Calculated properties

4H-SnS2, Mössbauer signal from 119Sn nuclei / r²SCAN+rVV10 / Sn isomer shift relative to CaSnO3 or SnO2: 1.08 mm/s / QS(Sn): -0.08 mm/s / V_zz(Sn): 0.99 ×10²¹ V/m² / tin electric field gradient (EFG) asymmetry parameter: 0.00
Ta6SnSb (Pm-3), Mössbauer signal from 119Sn nuclei / DFT (r2SCAN) / Sn isomer shift relative to CaSnO3 or SnO2: 1.24 mm/s / QS(Sn): 0.00 mm/s
Ba4SnSb4 (P42/nmc), Mössbauer signal from 119Sn nuclei / r²SCAN+rVV10 / Sn isomer shift relative to CaSnO3 or SnO2: 1.85 mm/s / QS(Sn): -0.01 mm/s / V_zz(Sn): 0.099 ×10²¹ V/m² / tin electric field gradient (EFG) asymmetry parameter: 0.00
LiMgPd4Sn2 (R-3m), Mössbauer signal from 119Sn nuclei / DFT (r2SCAN) / Sn isomer shift relative to CaSnO3 or SnO2: 1.44 mm/s / QS(Sn): -0.06 mm/s / V_zz(Sn): 0.67 ×10²¹ V/m² / tin electric field gradient (EFG) asymmetry parameter: 0.00
SrAu4Ga2Sn (R-3m), Mössbauer signal from 119Sn nuclei / DFT (r2SCAN) / Sn isomer shift relative to CaSnO3 or SnO2: 2.27 mm/s / QS(Sn): -0.01 mm/s / V_zz(Sn): 0.16 ×10²¹ V/m² / tin electric field gradient (EFG) asymmetry parameter: 0.00
USn2S5 (C2/c), Mössbauer signal from 119Sn nuclei / r²SCAN+rVV10 / Sn isomer shift relative to CaSnO3 or SnO2: 3.57 mm/s / QS(Sn): 0.22 mm/s / V_zz(Sn): 2.30 ×10²¹ V/m² / tin electric field gradient (EFG) asymmetry parameter: 0.99
NbMnFeSn (F-43m), Mössbauer signal from 119Sn nuclei / DFT (r2SCAN) / Sn isomer shift relative to CaSnO3 or SnO2: 1.22 mm/s / QS(Sn): -0.07 mm/s / V_zz(Sn): 0.82 ×10²¹ V/m² / tin electric field gradient (EFG) asymmetry parameter: 0.00
BaMgAu4Sn2 (R-3m), Mössbauer signal from 119Sn nuclei / DFT (r2SCAN) / Sn isomer shift relative to CaSnO3 or SnO2: 2.14 mm/s / QS(Sn): 0.04 mm/s / V_zz(Sn): -0.45 ×10²¹ V/m² / tin electric field gradient (EFG) asymmetry parameter: 0.00
In6GaSn2 (C2/m), Mössbauer signal from 119Sn nuclei / DFT (r2SCAN) / Sn isomer shift relative to CaSnO3 or SnO2: 2.71 mm/s / QS(Sn): -0.49 mm/s / V_zz(Sn): 5.96 ×10²¹ V/m² / tin electric field gradient (EFG) asymmetry parameter: 0.01
Cs2SnIBr5 (I4mm), Mössbauer signal from 119Sn nuclei / r²SCAN+rVV10 / Sn isomer shift relative to CaSnO3 or SnO2: 1.11 mm/s / QS(Sn): 0.12 mm/s / V_zz(Sn): -1.40 ×10²¹ V/m² / tin electric field gradient (EFG) asymmetry parameter: 0.00
Ca2Au3Sn (Pmm2), Mössbauer signal from 119Sn nuclei / DFT (r2SCAN) / Sn isomer shift relative to CaSnO3 or SnO2: 1.93 mm/s / QS(Sn): -1.63 mm/s / V_zz(Sn): 19.4 ×10²¹ V/m² / tin electric field gradient (EFG) asymmetry parameter: 0.26
TiSnF6 (C2/c), Mössbauer signal from 119Sn nuclei / DFT (r2SCAN) / Sn isomer shift relative to CaSnO3 or SnO2: 4.09 mm/s / QS(Sn): 0.99 mm/s / V_zz(Sn): -11.9 ×10²¹ V/m² / tin electric field gradient (EFG) asymmetry parameter: 0.10
KSn2(AsO4)3 (R-3c), Mössbauer signal from 119Sn nuclei / DFT (r2SCAN) / Sn isomer shift relative to CaSnO3 or SnO2: -0.22 mm/s / QS(Sn): 0.07 mm/s / V_zz(Sn): -0.79 ×10²¹ V/m² / tin electric field gradient (EFG) asymmetry parameter: 0.00
SnRuTe (P21/c), 119Sn Mössbauer spectrum / DFT (r2SCAN) / Sn isomer shift relative to CaSnO3 or SnO2: 2.20 mm/s / QS(Sn): 2.80 mm/s / V_zz(Sn): -33.7 ×10²¹ V/m² / tin electric field gradient (EFG) asymmetry parameter: 0.14
Ca3Au9Sn2 (Immm), Mössbauer signal from 119Sn nuclei / DFT (r2SCAN) / Sn isomer shift relative to CaSnO3 or SnO2: 2.06 mm/s / QS(Sn): -0.63 mm/s / V_zz(Sn): 7.43 ×10²¹ V/m² / tin electric field gradient (EFG) asymmetry parameter: 0.33
Cu2ZnSnSe3S (P1), Mössbauer signal from 119Sn nuclei / DFT (r2SCAN) / Sn isomer shift relative to CaSnO3 or SnO2: 1.85 mm/s / QS(Sn): -0.14 mm/s / V_zz(Sn): 1.69 ×10²¹ V/m² / tin electric field gradient (EFG) asymmetry parameter: 0.12
Pd9Ga2Sn (P4/mmm), 119Sn Mössbauer spectrum / DFT (r2SCAN) / Sn isomer shift relative to CaSnO3 or SnO2: 1.66 mm/s / QS(Sn): -0.05 mm/s / V_zz(Sn): 0.62 ×10²¹ V/m² / tin electric field gradient (EFG) asymmetry parameter: 0.00
Pt2SnSb (Pmma), Mössbauer signal from 119Sn nuclei / DFT (r2SCAN) / Sn isomer shift relative to CaSnO3 or SnO2: 1.81 mm/s / QS(Sn): -0.54 mm/s / V_zz(Sn): 6.43 ×10²¹ V/m² / tin electric field gradient (EFG) asymmetry parameter: 0.24
La4Ru2Sn (Cc), Mössbauer signal from 119Sn nuclei / DFT (r2SCAN) / Sn isomer shift relative to CaSnO3 or SnO2: 1.88 mm/s / QS(Sn): 1.15 mm/s / V_zz(Sn): -12.3 ×10²¹ V/m² / tin electric field gradient (EFG) asymmetry parameter: 0.90
Hg2SnS2Br2 (P21/c), Mössbauer signal from 119Sn nuclei / r²SCAN+rVV10 / Sn isomer shift relative to CaSnO3 or SnO2: 4.00 mm/s / QS(Sn): 0.21 mm/s / V_zz(Sn): -2.44 ×10²¹ V/m² / tin electric field gradient (EFG) asymmetry parameter: 0.28
Rb3Mg2SnCl9 (P-3m1), Mössbauer signal from 119Sn nuclei / r²SCAN+rVV10 / Sn isomer shift relative to CaSnO3 or SnO2: 4.41 mm/s / QS(Sn): 0.07 mm/s / V_zz(Sn): -0.90 ×10²¹ V/m² / tin electric field gradient (EFG) asymmetry parameter: 0.00
LiCu2Sn (P63/mmc), Mössbauer signal from 119Sn nuclei / DFT (r2SCAN) / Sn isomer shift relative to CaSnO3 or SnO2: 1.55 mm/s / QS(Sn): 1.03 mm/s / V_zz(Sn): -12.4 ×10²¹ V/m² / tin electric field gradient (EFG) asymmetry parameter: 0.00
Mg3AgSn2 (P4/mmm), Mössbauer signal from 119Sn nuclei / DFT (r2SCAN) / Sn isomer shift relative to CaSnO3 or SnO2: 2.49 mm/s / QS(Sn): 0.58 mm/s / V_zz(Sn): -7.03 ×10²¹ V/m² / tin electric field gradient (EFG) asymmetry parameter: 0.00
AgSnSi2Te6 (C2/c), Mössbauer signal from 119Sn nuclei / r²SCAN+rVV10 / Sn isomer shift relative to CaSnO3 or SnO2: 3.11 mm/s / QS(Sn): 0.21 mm/s / V_zz(Sn): -2.52 ×10²¹ V/m² / tin electric field gradient (EFG) asymmetry parameter: 0.21
SrCaSn2 (P4/mmm), Mössbauer signal from 119Sn nuclei / DFT (r2SCAN) / Sn isomer shift relative to CaSnO3 or SnO2: 2.23 mm/s / QS(Sn): 2.15 mm/s / V_zz(Sn): -25.9 ×10²¹ V/m² / tin electric field gradient (EFG) asymmetry parameter: 0.09
LaNiRhSnAs (P4/nmm), Mössbauer signal from 119Sn nuclei / DFT (r2SCAN) / Sn isomer shift relative to CaSnO3 or SnO2: 1.61 mm/s / QS(Sn): 0.85 mm/s / V_zz(Sn): -10.2 ×10²¹ V/m² / tin electric field gradient (EFG) asymmetry parameter: 0.00
K2Ce2SnSe6 (C2/m), 119Sn Mössbauer spectrum / r²SCAN+rVV10 / Sn isomer shift relative to CaSnO3 or SnO2: 3.69 mm/s / QS(Sn): 0.19 mm/s / V_zz(Sn): -2.29 ×10²¹ V/m² / tin electric field gradient (EFG) asymmetry parameter: 0.24
Y3Ir2PdSn3 (P-62m), Mössbauer signal from 119Sn nuclei / DFT (r2SCAN) / Sn isomer shift relative to CaSnO3 or SnO2: 1.69 mm/s / QS(Sn): 0.92 mm/s / V_zz(Sn): -11.1 ×10²¹ V/m² / tin electric field gradient (EFG) asymmetry parameter: 0.11
SnCl4·5H2O (C2/c), 119Sn Mössbauer spectrum / r²SCAN+rVV10 / Sn isomer shift relative to CaSnO3 or SnO2: 0.42 mm/s / QS(Sn): 0.22 mm/s / V_zz(Sn): -2.61 ×10²¹ V/m² / tin electric field gradient (EFG) asymmetry parameter: 0.29
Mg2In3Sn2 (P-1), Mössbauer signal from 119Sn nuclei / DFT (r2SCAN) / Sn isomer shift relative to CaSnO3 or SnO2: 2.67 mm/s / QS(Sn): -0.53 mm/s / V_zz(Sn): 5.81 ×10²¹ V/m² / tin electric field gradient (EFG) asymmetry parameter: 0.84
Au6InSn (P4/mmm), Mössbauer signal from 119Sn nuclei / DFT (r2SCAN) / Sn isomer shift relative to CaSnO3 or SnO2: 2.20 mm/s / QS(Sn): -0.14 mm/s / V_zz(Sn): 1.72 ×10²¹ V/m² / tin electric field gradient (EFG) asymmetry parameter: 0.00
PtSnBi3 (C2/m), Mössbauer signal from 119Sn nuclei / r²SCAN+rVV10 / Sn isomer shift relative to CaSnO3 or SnO2: 2.61 mm/s / QS(Sn): -1.90 mm/s / V_zz(Sn): 22.9 ×10²¹ V/m² / tin electric field gradient (EFG) asymmetry parameter: 0.05